Simulation summary

| compound | space group | system | method | remark | average electron effective mass [mₑ] |
|---|---|---|---|---|---|
| MgPb3S3Se | R3m | - | BLYP | - | 0.30 |
| dolomite CaMgC$_2$O$_6$ | - | - | hybrid DFT (HSE06) | - | 1.64 |
| Cd3Zn5S6Te2 | P3m1 | - | DFT (PBEsol) | doubtful: the gap is so narrow that the bands may be inverted | 0.10 |
| CsK$_3$Cl$_8$F$_4$ | I4/mmm, #139 | - | vdW-DF2 | - | 0.61 |
| Co4As4Te3Se | R3 | on the lattice of Ir4As4Te3Se | hybrid DFT (HSE06) | doubtful | 1.22 |
| Li$_2$BaGeSTeSe$_2$ | Cm, #8 | - | AM05 | - | 0.37 |
| AlAsO$_4$ | C222$_1$, #20 | biaxially strained by -2% in the (001) plane | GLLB-SC | - | 0.62 |
| SrCa$_2$WN$_4$ | Pmn2$_1$, #31 | - | DFT (PBEsol) | - | 0.77 |